ordered Ba1.5Sr0.5Pt4GeSb3 (Fmm2) by PBEsol (remark: doubtful: the cell and its end members may not have kept one structure) → mixing energy relative to Ba2Pt4GeSb3 and Sr2Pt4GeSb3 in the P-4m2 structure -0.343 meV per atom